Calculated properties

r²SCAN gives monoclinic Ag₂CuAlF₆ [C2/m] a field gradient Vzz (Al) of 1.52 ×10²¹ V/m², a field gradient's asymmetry (Al) of 0.10, a quadrupole coupling size (Al) of 5.38 MHz and a highest NQR line (Al) of 1.61 MHz.